Simulation summary

La2W4PbSiGe2C2 (space group I4mm) by MACE-MPA-0 (machine-learned potential) → bulk modulus B_0 134 GPa